| formula | space group | method | volume [Å³ per atom] |
|---|---|---|---|
| Ta2MoCo9 | R-3m | PBEsol | 11.4 |